Simulation summary

Compound & Symmetry & Functional & Result \\
\hline
TmPtSi & Pnma & r2SCAN & minimum platinum–silicon bond distance d$_{min}$ 2.48 Å; minimum thulium–silicon bond distance d$_{min}$ 2.93 Å \\
Sc$_2$MgCo$_2$ & Immm & r2SCAN & shortest Co–Co bond length 2.19 Å; minimum magnesium–cobalt bond distance d$_{min}$ 2.63 Å; minimum scandium–cobalt bond distance d$_{min}$ 2.74 Å \\
U$_2$H$_2$IBr$_3$ & P3m1 & r²SCAN+rVV10 & minimum uranium–hydrogen bond distance d$_{min}$ 2.32 Å; minimum uranium–bromine bond distance d$_{min}$ 3.02 Å; minimum hydrogen–iodine bond distance d$_{min}$ 3.18 Å \\
Cd(C$_4$H$_3$N$_2$Cl)$_2$(SCN)$_2$ & P$\bar{1}$ & r²SCAN+rVV10 & minimum carbon–hydrogen bond distance d$_{min}$ 1.08 Å; minimum carbon–nitrogen bond distance d$_{min}$ 1.17 Å; minimum carbon–sulfur bond distance d$_{min}$ 1.63 Å; minimum carbon–chlorine bond distance d$_{min}$ 1.73 Å; minimum cadmium–nitrogen bond distance d$_{min}$ 2.27 Å \\